Simulation summary

crystal  symmetry  system  functional  remark  result
gaseous GaH(OEt)  -  name: ethoxohydridogallium  binary-encounter-Bethe (BEB) theory on G0W0 levels//ωB97X-D3(BJ)  not checked against measurements  total EI cross section (10 eV) 0.223 Å²; total EI cross section (12 eV) 0.680 Å²; total EI cross section (15 eV) 1.81 Å²; total EI cross section (20 eV) 4.25 Å²; total EI cross section (30 eV) 7.71 Å²; total EI cross section (50 eV) 10.7 Å²
wurtzite aluminum nitride  P6<sub>3</sub>mc, hexagonal  W<sub>Al</sub> defect, charge +2, spin 1/2, about Cs symmetry, nucleus: Al with 4 N at 1.86 to 1.94 Å, 3.08 Å from the atom with the most spin  HSE06  -  ²⁷Al C<sub>Q</sub> 8.57 MHz; EFG asymmetry (V<sub>xx</sub> − V<sub>yy</sub>)/V<sub>zz</sub> 0.52; integrated spin magnetization in the atom's Voronoi volume 0.011 electrons; local s-channel spin population (PAW-sphere projection) 0.004 electrons; atomic p spin population ρ<sub>p</sub> (PAW sphere) 0.004 electrons; integrated d spin density inside the atomic PAW sphere 0.002 electrons